{"formula": "CdZn₂TeBr₄", "sg": "I4̄m2", "xc": "hybrid DFT (HSE06)", "theoretical bandgap [eV]": 2.71}